Calculated properties

Within r²SCAN, Fe2YLaCGe2 (Cm) (+0.5% uniaxial strain along [100]) is found to have a longest La bond length in the first coordination shell of 2.723 angstrom and an average lateral strain of -0.092 %. Within EAM (force field), WPtNi6 (P4/mmm) is found to have a c44 of 124.1 GPa, a Voigt-Reuss-Hill Poisson ratio ν_VRH of 0.380, a longitudinal sound speed in the polycrystalline material of 4.671 km s⁻¹, a v_t (polycrystal) of 2.056 km s⁻¹ and a Θ_D (elastic) of 305.7 K. Within GLLB-SC, SiSn (P3m1) is found to have a m_h* (harmonic average over directions) of 0.138 mₑ. Within r²SCAN, Ru4Cu3Ag2 (Imm2) is found to have a lattice parameter along the a axis of 3.860 angstrom, a cell parameter along the b axis of 8.086 angstrom, a lattice parameter c of 7.914 angstrom, a density of 10.90 g/cm3, a ⟨d_NN⟩ of 2.588 angstrom and a shortest Ag–neighbor distance in the first coordination shell of 2.570 angstrom. Within GGA-PBEsol, Hg2CdMgTe4 (Pmm2) is found to have a bulk modulus B of 40 GPa. Within MACE-MPA-0 (machine-learned potential), Pt5PdFe3Mn (Pmm2) (on the lattice of MnFe3PdNi5) is found to have a modulus of rigidity (Hill average) of 200.1 GPa, an E_VRH of 524.7 GPa, a Voigt-Reuss-Hill Poisson ratio ν_VRH of 0.311, a longitudinal sound speed in the polycrystalline material of 6.338 km s⁻¹, a v_t (polycrystal) of 3.318 km s⁻¹ and a Θ_D (elastic) of 483.8 K. Within GGA-PBEsol, Cu3Ta (Pmmn) is found to have a mean atomic volume of 13 A^3/atom. Within GGA-PBEsol, HfZrAg (I4mm) (remark: without LO-TO splitting) is found to have a highest Γ-point phonon frequency of 187 cm-1.